Calculated properties

| Compound | Symmetry | Functional | Calculated band gap [eV] | experimental value |
|---|---|---|---|---|
| Ga4V7O16 | R-3m | DFT-r2SCAN | 0.0 | - |
| yttrium carbide (Y4C7) | No. 14 | DFT-HSE06 | 1.2 | - |
| bismuth rhodium oxide (BiRhO) | No. 129 | r²SCAN+rVV10 | 0.0 | - |
| silicon carbide | No. 205 | DFT-HSE06 | 2.2 | SiC (phase not stated): band gap = 3.2 eV |